Computed values

We ran DFT-r2SCAN on Bi at the Al position in Cu₃Al (space group Pmmn, no. 59) (sublattice concentration 1/8) (remark: doubtful: two programs disagree under PBEsol) and found that its substitution energy is 2.4 eV.

When Ni at the Zn position (site 4 of 7) in ordered Mg₀.₁₂₅Zn₀.₈₇₅O (space group R3m, no. 160) (sublattice concentration 1/21) is calculated with r2SCAN+rVV10, the substitution energy is 1.8 eV.

We ran BLYP on Pd substituting for Al in NiAs-type AlP (space group P63/mmc) (1 in 24) (remark: doubtful: it includes the strain energy of another functional's geometry) and found that its substitution energy is 0.7 eV.

We ran r2SCAN+rVV10 on In at the Sc position (site 2 of 2) in ordered Sc₀.₈Ga₀.₂N (space group I4/mmm, no. 139) (sublattice concentration 1/20) (remark: doubtful: it includes the strain energy of another functional's geometry) and found that its substitution energy is 4.8 eV.

We ran DFT-r2SCAN on Tl substituting for In in Mg2La3In (space group C2/m) (1 in 4) and found that its substitution energy is 0.2 eV.

We ran DFT-r2SCAN on Bi substituting for Te (next to 3 Cd and 1 Hg) in Cd5HgSe4Te2 (space group Cm) (1 in 6) (remark: doubtful) and found that its substitution energy is 1.9 eV.

We ran SG4 on Sb at the Te position (site 4 of 7) in Cd₂Hg₄ZnTe₇ (space group Cm, no. 8) (sublattice concentration 1/21) and found that its substitution energy is 1.5 eV.

We ran DFT-PBEsol on Cd at the Mg position (site 1 of 2) in Mg₃HfAu₄ (space group P4/mmm, no. 123) (sublattice concentration 1/12) and found that its substitution energy is 0.7 eV.

When vanadium at the Mo position in double perovskite Ba₂CoMoO₆ (sublattice concentration 1/4) is calculated with DFT-PBEsol, the substitution energy is -0.2 eV.

When Ag at the Cu position in AuCu (space group P3̄m1, no. 164) (sublattice concentration 1/18) is calculated with SevenNet-l3i5 (machine-learned potential), the substitution energy is 0.0 eV.

We ran DFT-HSE06 on vanadium at the Hf position (site 2 of 2) in Hf₅NbN₆ (space group R32, no. 155) (sublattice concentration 1/20) (remark: doubtful: it includes the strain energy of another functional's geometry) and found that its substitution energy is 2.0 eV.

We ran DFT-PBEsol on Se at the Te position in Ag₂SnSTe₂ (space group Cm, no. 8) (sublattice concentration 1/12) and found that its substitution energy is -0.2 eV.

We ran SevenNet-0+D3(BJ) (machine-learned potential) on Br at the S position (next to 1 Ga and 2 In) in InGaS₂Se (space group Cm, no. 8) (sublattice concentration 1/12) and found that its substitution energy is 0.0 eV.

We ran DFT-HSE06 on Zn substituting for Tl in ThTl2Au2Te4 (space group C2/m) (1 in 8) (remark: doubtful: it includes the strain energy of another functional's geometry) and found that its substitution energy is 1.6 eV.

We ran DFT-HSE06 on Ni substituting for Al (site 2 of 2) in MgZr12Al3 (space group P4/mmm) (1 in 6) (remark: doubtful: it includes the strain energy of another functional's geometry) and found that its substitution energy is 1.8 eV.

When Zn at the Pd position (site 1 of 4) in YNb₂Pd₉ (space group I4/mmm, no. 139) (sublattice concentration 1/18) is calculated with DFT-PBEsol, the substitution energy is 0.7 eV.